{"compound": "W(110) (clean surface)", "system": "reaction HfCl4 → HfCl3* + Cl* at a full inhibitor layer of benzotriazole (bound by benzotriazole → C6H5N3*; 2.0 per nm²), simulation cell cross-section 1.48 nm²", "method": "r2SCAN+rVV10", "Bader charge of the reacting W atom at the transition state [e]": 0.33, "Bader charge of the reacting Hf atom at the transition state [e]": 2.45, "Bader charge of the reacting Cl atom at the transition state [e]": -0.69}